First-principles data

crystal	symmetry	theory	volume per atom [Å^3/atom]
Zn$_{4}$SiGeO$_{8}$	I$\bar{4}$	r2SCAN	11.7
Hf5Fe4Cu	P4/mmm	MACE-MPA-0 (machine-learned potential)	15.7
HgMgTe$_{2}$	Pmn2$_{1}$	PBEsol	33.9
Ni3In4	C2/m	PBEsol	17.5